Simulation summary

According to transition-state theory on rev-vdW-DF2//r2SCAN+rVV10 (no better than guessing on published processes), the initial uptake of bis(tert-butylimido)bis(dimethylamido)molybdenum after the inhibitor acetic acid (100 Pa; a full layer wherever it stays) on bare W(110) versus amorphous Si3N4 with 4.3 NH2 and 4.3 NH per nm² (precursor at 10 Pa) (remark: this method missed its lab check on sticking probabilities; first steps on ideal surfaces, not a film's selectivity; one patch of a glass that a learned potential made; the slab has a lower form; this approach missed its lab check on selectivity; uptake on Si3N4 is rough; uptake on W(110) is rough) has a log10 uptake rate on W(110) minus log10 uptake rate on Si3N4 at 150 °C of -63.5, a log10 uptake rate on W(110) minus log10 uptake rate on Si3N4 at 250 °C of -51.7 and a log10 uptake rate on W(110) minus log10 uptake rate on Si3N4 at 350 °C of -43.6.